DFT results

vanadium aluminium carbide [P6₃/mmc, no. 194], Au diffusion via vacancies, on the Al sublattice, in a pair with one Al vacancy / r²SCAN / m_Au at the TS: 0 μB / relaxation volume at the saddle point: 4.4 Å³ / nearest gold-aluminum distance at the transition state: 2.65 Å / nearest gold-vanadium distance at the transition state: 2.78 Å